Compound; Space group; System; Functional; Remark; Result
unimolecular gas-phase decomposition of ZnCl(OAc) to ZnCl + OAc; -; -; ωB97M-V//ωB97X-D3(BJ); not checked against measurements; bond dissociation energy at 0 K 4.43 eV
amorphous hydrogenated silicon nitride (SiN:H) with 20 atomic percent hydrogen (simulation cell Si44N62H26); -; reaction Si-H + H2S → Si-SH + H2 of one molecule with one Si-H bond, at one 1.47 Å bond picked as typical, with the attacked Si bonded to 1 H and 3 N, and the leaving H to 1 Si; transition-state theory on r2SCAN+rVV10; "not checked against measurements; the glass is a bond-switching model; other bonds change too; leaves out any barrier to the bond's final parting; no tunnelling or back reaction"; "log10 of the prefactor in s⁻¹ (including the zero-point term, 25 °C) 14.2; log10 of the rate constant in s⁻¹ (once the molecule is beside the bond, 400 °C) 1.2; log10 of the rate per bond in s⁻¹ (in equilibrium with the gas at 1 bar, 400 °C) -10.5; log10 of the prefactor in s⁻¹ (including the zero-point term, 400 °C) 13.6; log10 of the rate constant in s⁻¹ (once the molecule is beside the bond, 900 °C) 6.3; log10 of the rate per bond in s⁻¹ (in equilibrium with the gas at 1 bar, 900 °C) -3.8"
bare W(110); -; "reaction HfCp(NMe2)3 → C11H22HfN3* + H* (by C-H scission; HfCp(NMe2)3 = (cyclopentadienyl)tris(dimethylamido)hafnium) at a full inhibitor layer of butylamine (bound by BuNH2 → C4H10N* + ½ H2; 6.1 per nm²), less one molecule per cell,, 1.48 nm² cell"; optB88-vdW//r2SCAN+rVV10; "not checked against measurements; from a constrained structure, not a true saddle; the inhibitors move aside, over an unknown barrier"; "transition-state energy (relative to the separated reactants) 5.01 eV; activation barrier (from the adsorbed state) 5.96 eV; shift of the transition-state energy by the inhibitor (inhibited less uninhibited surface, each at its best site) 7.53 eV"
corundum (Al2O3); -; C–O complex (C_Al–O_i), charge +1, C1 symmetry, local vibrational mode: the 3rd highest of 4; r2SCAN; -; "share of the mode's kinetic energy (on the defect's C) 0.70; share of the mode's kinetic energy (on an O 1.38 Å from the defect's C) 0.11; share of the mode's kinetic energy (on an O 1.41 Å from the defect's C) 0.05; share of the mode's kinetic energy (on the defect's O) 0.04; angle of the motion from the c axis (for the defect's C) 51 degrees"
AuAl2; Fm-3m; bound O–vacancy pair, with the vacancy on the Au site,, O next to 3 Al, including the vacancy's formation, O taken from H2O with release of H2, removed Au referred to the pure element; r2SCAN; not checked against measurements; "solution energy (without zero-point energy) 1.70 eV; solution energy (with zero-point energy) 1.47 eV"
aqueous cleavage of the Si-O bond of Si(OSi(OH)3)F2-OSi(OH)3 (a cluster model of SiO2) by HF; -; 3 further explicit waters, etchant at 1 mol/L, associative path; LC-ωPBE-D3(BJ)/SMD//B3LYP-D4; this method missed its lab check; "Gibbs energy of the reactant complex relative to the separated reactants (25 °C) 12.2 kJ/mol; Gibbs energy of the first transition state relative to the separated reactants (Si-F forms and H transfer, 25 °C) 40.2 kJ/mol; Gibbs energy of the first intermediate relative to the separated reactants (adduct, 25 °C) 11.7 kJ/mol; Gibbs energy of the second intermediate relative to the separated reactants (adduct, 25 °C) 27.0 kJ/mol; Gibbs energy of the third transition state relative to the separated reactants (Si-O breaks, 25 °C) 35.7 kJ/mol; Gibbs energy of the product complex relative to the separated reactants (25 °C) 24.8 kJ/mol"
hydroxylated α-cristobalite SiO2(101) (4.9 OH/nm², single silanols); -; "etch step (*O)2(*S)SiF + HCl(g) → (*O)2SiClF + *SH (HCl breaking the Si-S back bond; S in place of one of the site's O neighbours), 1.63 nm² cell"; HSE06-D3(BJ)//r2SCAN+rVV10 with a CCSD(T) cluster correction; r2SCAN+rVV10 missed its lab check on barriers; "activation barrier (from the adsorbed state) 1.50 eV; transition-state energy (relative to the separated reactants) 1.21 eV; reverse barrier 0.54 eV; overall barrier (largest rise from any state to a later one) 1.50 eV"
gaseous WCl(NH2); -; name: amidochlorotungsten; binary-encounter-Bethe (BEB) theory on Hartree-Fock orbitals with an ωB97M-V threshold; "not checked against measurements; Hartree-Fock's electronic state may differ from DFT's; a ground state's spin is unsure"; "peak total electron-impact ionization cross section 11.3 Å²; electron energy at the peak of the ionization cross section 68 eV"
a-InGaZnO4 surface, no adsorbates; -; "etch step *Zn + *OH + HF(g) → *Zn-F + H2O(g) (HF turning OH into H2O, with its F going to Zn; once the site has reacted with 1 HF), 1.16 nm² cell"; rev-vdW-DF2//r2SCAN+rVV10; "not checked against measurements; one patch of a glass that a learned potential made"; "adsorption energy before reaction (negative if bound) -0.17 eV; reaction energy (from the separated reactants to the separated products, at the best site found) 0.27 eV"
individual Sb atom on a free-standing graphene membrane with one C vacancy, its 3 undercoordinated neighbours replaced by N; -; -; r2SCAN+rVV10; this method missed its lab check; "binding energy (at its deepest site, against the free atom, positive if bound) 2.44 eV; energy relative to the free atom (at the transition state for passing through) 2.10 eV; energy relative to bulk Sb (at its deepest site) 0.35 eV; energy relative to bulk Sb (at the transition state for passing through) 4.89 eV; energy relative to an adatom on the pristine sheet (at its deepest site) -2.27 eV; energy relative to an adatom on the pristine sheet (at the transition state for passing through) 2.27 eV"
gaseous TaOF; -; name: fluorooxotantalum; CCSD(T)//ωB97X-D3(BJ); "not checked against measurements; lacks the spin-orbit correction"; anion vertical detachment energy 1.76 eV
clean Ru(0001); -; "reaction Ru(EtCp)2 → C14H17Ru* + H* (by C-H scission; Ru(EtCp)2 = bis(ethylcyclopentadienyl)ruthenium) at a full inhibitor layer of butylamine (bound by BuNH2 → C4H10N* + ½ H2; 2.5 per nm²), 1.57 nm² cell, gas at 10 Pa"; transition-state theory on rev-vdW-DF2//r2SCAN+rVV10; "not checked against measurements; an unconfirmed saddle; with estimated vibrations"; "Arrhenius activation energy of the reaction from the adsorbed state (250 °C) 0.81 eV; log10 of the rate constant of the reaction from the adsorbed state in s⁻¹ (250 °C) 5.0; log10 of the reverse rate constant in s⁻¹ (250 °C) 6.0; log10 of the reaction probability per collision (250 °C) -7.0"
Ge(100) (2×1) surface with two H per dimer, one on each dimer atom; -; reaction Ge-H* + Hf(NMe2)4 → Ge-Hf(NMe2)3* + HNMe2 (ligand exchange on a hydrogen-ended surface), 1.28 nm² cell; transition-state theory on r2SCAN+rVV10; not checked against measurements; "log10 of the rate constant of crossing the barrier in s⁻¹ (from the adsorbed state, 100 °C) 9.3; log10 of the rate constant of crossing the barrier in s⁻¹ (from the adsorbed state, 200 °C) 10.0; log10 of the rate constant of crossing the barrier in s⁻¹ (from the adsorbed state, 300 °C) 10.5; log10 of the rate constant of crossing the barrier in s⁻¹ (from the adsorbed state, 400 °C) 10.8"
the gas-phase dissociation GaEtCl⁻ → GaCl + C2H5⁻; -; -; ωB97M-V//ωB97X-D3(BJ); not checked against measurements; dissociation energy at 0 K 2.76 eV
reaction cyclo[CCCHCHCH]* → CCHCHCHC* on Si-terminated C49-TiSi2(021) (axes a < c < b); -; -; optB88-vdW//rev-vdW-DF2; not checked against measurements; reaction energy (each species adsorbed separately) 0.31 eV
gas-phase reaction Ba(EtCp)2 → Ba(EtCp) + EtCp; -; -; CCSD(T)//PBE0-D3(BJ); not checked against measurements; bond dissociation enthalpy at 298 K 368.2 kJ/mol
gas-phase reaction of IrH(CO)3 with SiH2Cl2 giving the oxidative-addition product IrH2(SiHCl2)(CO)3; -; -; PW6B95-D3(BJ)//ωB97X-D3(BJ); the same calculation in ωB97M-V missed its lab check on transition metals' reaction enthalpies; reaction enthalpy at 298 K -115.7 kJ/mol
gas-phase reaction SbI3 + NH3 → SbI2(NH2) + HI; -; -; transition-state theory on CCSD(T)//ωB97M-V; "not checked against measurements; the saddle lies below the separated products; the barrier from the reactants' complex may be much higher"; "log10 of the rate per molecule in s⁻¹ under 100 Pa of the co-reactant (200 °C) -5.0; log10 of the rate per molecule in s⁻¹ under 100 Pa of the co-reactant (300 °C) -3.6; log10 of the rate per molecule in s⁻¹ under 100 Pa of the co-reactant (400 °C) -2.5"
bare Au(111); -; recoil ejection of Au from the surface, kick along the outward normal to the Au atom, which has 9 Au-Au bonds to the surface and is outermost, 0.87 nm² cell at 0 K; r2SCAN; -; "mean length of its Au-Au bonds to the surface (before the kick) 2.92 Å; Bader charge of the kicked Au (before the kick) -0.03 e; mean Bader charge of the Au bonded to it (before the kick) -0.01 e"
one titanium atom incorporated on the silicon sublattice of CoSi at 3.0 Å below the Co/Si-terminated (100) face; -; -; rev-vdW-DF2; "this method missed its lab check on pure metals; the clean slab may be magnetic"; substitution energy (Ti taken from solid Ti, Si returned to solid Si) 0.09 eV
4H-SiC(0001), with one H on each top Si atom, after adsorbing 1.0 HF per nm²; -; 0.98 nm² cell; r2SCAN+rVV10; "a rebuilt layer, which a real surface needn't reach; from a provisional projection; on the hexagonally stacked one of this polytype's two terraces"; "mean F-Si ICOHP (added F bonded to 1 Si) -8.56 eV; mean F-Si bond order ICOBI (added F bonded to 1 Si) 0.64"
clean stepped Si(001)-2×1 with rebonded SB steps; -; reaction SiHCl3(g) → SiCl3* + H* (dissociative adsorption) at two neighbouring rebonded atoms at a step's foot (bare Si and bare Si), 4.73 nm² cell; rev-vdW-DF2//r2SCAN+rVV10; "r2SCAN+rVV10 missed its lab check on barriers; a structure isn't fully relaxed; its electronic state is in doubt; the steps were kept buckled, though a level form with spins is lower in some methods"; "activation barrier (from the adsorbed state) 0.10 eV; transition-state energy (relative to the separated reactants) -0.37 eV; reverse barrier 2.05 eV; overall barrier (largest rise from any state to a later one) 0.10 eV"
second transition state in the aqueous cleavage of the Si-O bond of SiF2-O in the ring SiF2O(SiH2O)3 (a cluster model of SiO2) by water; -; "3 further explicit waters, in pure water, associative path; at this point: H transfer"; B3LYP-D4/C-PCM; -; "Si-O distance (bond to the leaving group) 1.660 Å; magnitude of the imaginary frequency 392 cm-1"
rearranged, initially bare β-Ga2O3(010) with 0.7 O/nm² each replaced by 2 Br; -; 1.37 nm² cell; r2SCAN+rVV10; "a rebuilt layer, which a real surface needn't reach; from a provisional projection"; "mean Br-Ga ICOHP (added Br bonded to 2 Ga) -4.16 eV; mean Br-Ga bond order ICOBI (added Br bonded to 2 Ga) 0.59"
Ge-doped polar orthorhombic ZrO2 (Pca2₁) with Ge on 6.25% of cation sites; -; (001) film at 0% biaxial strain, one quasi-random Zr30Ge2O64 cell, single domain, axis 1 the long one and 3 along the polarization as counted from fluorite; r2SCAN+rVV10; not checked against measurements; "piezoelectric constant e33 -1.88 C/m²; piezoelectric constant e31 -2.28 C/m²; piezoelectric constant e32 -2.18 C/m²; piezoelectric constant e15 -0.37 C/m²; piezoelectric constant e24 0.94 C/m²"
amorphous In2O3; -; "In atom (bonded to 5 O; 3.64 Å from the defect) at interstitial H (charge +1; as a hydroxyl; nearest metals In at 2.9 Å, In at 2.9 Å, In at 2.9 Å, In at 3.1 Å and In at 3.1 Å)"; LAK on r2SCAN geometries; "such values missed their lab check, which had only other elements; a learned potential made the glass"; quadrupole coupling C_Q of ¹¹⁵In 102 MHz
monoclinic (P21/c) ZrO2 with C on 3.12% of the cation sites; -; stress-free, one quasi-random Zr31CO64 cell; r2SCAN; not checked against measurements; mean optical permittivity 4.76
BN; F-43m; interstitial F atom, charge +1; PBEsol; from a small supercell, whose images affect the defect strongly; "distance from F to N (the nearest N) 1.38 Å; stretching force constant between F and N (the nearest N) 24.8 eV/Å²; distance from F to B (the nearest B) 1.38 Å; stretching force constant between F and B (the nearest B) 22.4 eV/Å²; distance from F to N (the 2nd nearest N) 1.88 Å; stretching force constant between F and N (the 2nd nearest N) 17.0 eV/Å²"
clean Cu(111); -; "F atom (bonded to C; one of 6 alike) of intact adsorbed hexafluoroacetylacetone (enol), coverage 1.14 per nm²"; RPBE ΔSCF on r2SCAN+rVV10 geometries; its lab check passed, but had no case like this; core-level F 1s binding energy (from the Fermi level, calibrated to one measured line) 687.29 eV
second intermediate in the aqueous cleavage of the Si-O bond of SiF2-O in the ring SiF2O(SiH2O)3 (a cluster model of SiO2) by water (helped by H3PO4); -; "3 further explicit waters, etchant at 1 mol/L, associative path; at this point: adduct"; B3LYP-D4/C-PCM; -; Si-O distance (bond to the leaving group) 1.684 Å
CpH adsorbed on Mo(321); -; -; rev-vdW-DF2; this method missed its lab check on binding energies; "harmonic free energy of adsorption at 10 Pa (200 °C) -1.31 eV; harmonic free energy of adsorption at 10 Pa (300 °C) -1.04 eV; harmonic free energy of adsorption at 10 Pa (400 °C) -0.77 eV"
interstitial O in amorphous In-Ga-Zn oxide (In:Ga:Zn = 2:1:1); -; at a site where it rests at charge 0 as a peroxide ion, with O bonded to In at 2.25 Å, In at 2.34 Å, and O bonded to In at 2.23 Å, In at 2.29 Å, In at 2.30 Å; HISS; "a learned potential made the glass; not checked against measurements, and a related check on crystals missed; a single hole may be bound too weakly; one site in one model; a lower form of another sort isn't counted"; "transition level below conduction band (0/-1) 0.72 eV; transition level below conduction band (-1/-2) 1.55 eV; transition level above valence band (0/-1) 2.33 eV; transition level above valence band (-1/-2) 1.50 eV"